First-principles data

trigonal CaMg$_2$As$_2$ [P$\bar{3}$m1] by HSE06+D3 → magnetic moment per atom 0.00 μB/atom
orthorhombic CaMgAg [Pnma] by DFT-PBEsol → magnetic moment per atom 0.00 μB/atom
trigonal Cd$_3$Si$_8$C$_8$ [P$\bar{3}$m1] by DFT-r2SCAN → magnetic moment per atom 0.00 μB/atom
monoclinic TiTaSe$_4$ [P2/m] by r2SCAN+D4 → magnetic moment per atom 0.00 μB/atom
Li2RhSb [F-43m] by DFT-r2SCAN → magnetic moment per atom 0.00 μB/atom
orthorhombic LaMgSi$_2$ [Cmmm] by DFT-r2SCAN → magnetic moment per atom 0.00 μB/atom
LiAlCl4 [Pmn21] by r2SCAN+rVV10 → magnetic moment per atom 0.00 μB/atom
monoclinic Ca$_3$InSb$_3$ [Cm] by BEEF-vdW → magnetic moment per atom 0.00 μB/atom
rhombohedral Bi$_2$TeI [R$\bar{3}$m] by r2SCAN+rVV10 → magnetic moment per atom 0.00 μB/atom
tetragonal PdCu$_2$Zn [P4/mmm] by DFT-r2SCAN → magnetic moment per atom 0.00 μB/atom
cubic LiMgRhAl [F$\bar{4}$3m] by DFT-r2SCAN → magnetic moment per atom 0.00 μB/atom
AcCuO2 [R-3m] by DFT-r2SCAN → magnetic moment per atom 0.00 μB/atom
tetragonal CuTe (cupric telluride) [P4/nmm] by r2SCAN+rVV10 → magnetic moment per atom 0.00 μB/atom
ScI2F [Immm] by vdW-DF-cx → magnetic moment per atom 0.00 μB/atom
trigonal LiYCu$_2$P$_2$ [P$\bar{3}$m1] by DFT-PBEsol → magnetic moment per atom 0.00 μB/atom
tetragonal ZrZn$_2$Al [P4/mmm] by DFT-r2SCAN → magnetic moment per atom 0.00 μB/atom